Calculated properties

| Compound | Case | Theory | Remark | Quadrupole coupling C_Q of ¹⁷O [MHz] |
|---|---|---|---|---|
| low-density amorphous InGaZnO4 (5.53 g/cm³) | O atom (bonded to 3 In and 1 Ga; 3.32 Å from the defect) at an O vacancy holding one H (charge +1; as H on metal; the missing O was bonded to 4 In; nearest metals In at 2.2 Å, In at 2.3 Å, In at 2.5 Å, In at 2.5 Å and Ga at 3.5 Å) | LAK on r2SCAN geometries | such values missed their lab check; a learned potential made the glass | -1.67 |